Computed values

the reactant complex of the gas-phase reaction HfCp2Cl2 + C6H5OH → Hf(OC6H5)Cp2Cl + HCl, singlet; second reactant: a molecular model of a phenolic hydroxyl; surface modeled: an oxidised carbon mask, or a resist / PBE0-D3(BJ)//ωB97X-D3(BJ) (remark: not checked against measurements) / enthalpy at 298 K relative to the separated reactants -35.3 kJ/mol
diamond cubic Si (Fd-3m), Sc on Si's site, charge +1, Sc relaxed off the site / HSE06 (remark: rough, as its electronic state depends on the k-points; rough, as it relaxed to another structure than r2SCAN's; that move may be an artifact of one k-point; rough, as its distortion may be an artifact of one k-point) / on-site force constant of Sc (softest direction) 4.9 eV/Å² / on-site force constant of Sc (intermediate direction) 6.7 eV/Å² / on-site force constant of Sc (stiffest direction) 12.5 eV/Å²
CH₃CHCH* dissociation to CH₂CHCH* + H* on Si-terminated RhSi(011), a MnP-type structure indexed with b < a < c / rev-vdW-DF2 (remark: this method missed its lab check) / activation barrier from the adsorbed reactant 0.94 eV
HfO₂ (Pca2₁), diffusion of interstitial indium, path: the lowest for long-range travel along one line, charge +1 / HSE06 (remark: a rival form or path lies close; not checked against measurements) / migration volume (positive if pressure raises the barrier) 5.1 Å³ / slope of the migration barrier with tensile biaxial strain in the (001) plane -207 meV/% / slope of the migration barrier with tensile strain under uniaxial stress along [100] -168 meV/%
AlH₃F(ads) on Al₃Ta(110) with Al termination / rev-vdW-DF2 (remark: some starts fell apart, so it may be short-lived) / net Bader charge on the adsorbate -1.42 e / work function change on adsorption (one adsorbate per 1.4 nm²) 0.24 eV / highest harmonic wavenumber of the adsorbate 1206 cm-1
P42/nmc-phase Hf₀.₅Zr₀.₅O₂ whose cation sites are 6.25% Al and whose O sites are 1.56% vacant, the vacancies compensating the dopant, stress-free, one quasi-random Hf15Zr15Al2O63 cell / r2SCAN+rVV10 (remark: the tetragonal cell is distorted, and is tetragonal only on average; the cell is held, and may deform if free) / mean Born effective charge of Al 3.22 e / mean Born effective charge of Hf 5.20 e / mean Born effective charge of Zr 5.34 e / mean Born effective charge of O -2.61 e
atomic I adsorbed on Ru(0001) precovered with 11.8 O per nm², 1.02 nm² cell / RPBE//rev-vdW-DF2 (remark: the same calculation in rev-vdW-DF2 missed its lab check on clean surfaces) / adsorption energy (negative if bound) -1.46 eV / change in adsorption energy from the clean surface (positive if weaker) 1.51 eV
Ti(HI)NI* fragmentation step giving TiNI* + HI* on a TiN(100) slab with an N/Ti mixed termination / r2SCAN+rVV10//rev-vdW-DF2 (remark: this method puts whole depositions too far uphill) / reaction energy (each species adsorbed separately) 0.32 eV
wurtzite GaN (P63mc), vacancy of Ga next to interstitial F, in its lowest form at each charge / HSE06 (remark: not checked against measurements) / change in formation energy at a hydrostatic volume change of -1.5% (charge -1, Fermi level at the valence band top) 140 meV / change in formation energy at a hydrostatic volume change of +1.5% (charge -1, Fermi level at the valence band top) -148 meV / change in formation energy at -2% biaxial strain in the (001) plane (charge -1, Fermi level at the valence band top) 177 meV / change in formation energy at +2% biaxial strain in the (001) plane (charge -1, Fermi level at the valence band top) -415 meV / change in formation energy at -1% strain under uniaxial stress along [100] in the most favourable orientation (charge -1, Fermi level at the valence band top) -28 meV / change in formation energy at +1% strain under uniaxial stress along [100] in the most favourable orientation (charge -1, Fermi level at the valence band top) -105 meV
Σ33 (225)[11̄0] CSL symmetric tilt grain boundary in Au (fcc) / r²SCAN (remark: a lower structure may exist; may depend on the cell's size) / radius of the largest interstitial hole, to the nearest nucleus 2.25 Å
the aqueous equilibrium [Cu(OH)(H2O)5]⁺ ⇌ [Cu(OH)2(H2O)3] + H2O + H⁺ / ωB97M-V/C-PCM//B3LYP-D4 with no outer waters and a literature proton hydration energy (remark: the same calculation in ωB97M-V/SMD missed its lab check) / pKa at 25 °C 7.8
amorphous oxide with a metal composition of In:Ga:Zn = 3:1:2, O atom (bonded to 2 In and 1 Zn at 2.00 to 2.18 Å), defect-free, quenched sample 5 / r²SCAN (remark: such values missed their lab check; a learned potential made the glass) / quadrupole coupling C_Q of ¹⁷O 4.49 MHz / field-gradient asymmetry η 0.60